{"formula": "amorphous SiO2 with 4.1 OH per nm²", "case": "C atom (in C8H25N4Sn; bonded to 3 H and N; one of 8 alike) of reacted Sn(NMe2)4 (turned into C8H25N4Sn (with H from the slab, on O)), coverage 0.69 per nm²", "xc": "HSE06 ΔSCF on r2SCAN+rVV10 geometries", "remark": "its lab check passed, but had no case like this; one small patch, and a learned potential made the glass; the surface is metastable, as it has a lower form; other products may be lower", "E_B(C 1s) (adsorbate-free surface E_vac = 0, calibrated to one experimental line) [eV]": 291.27}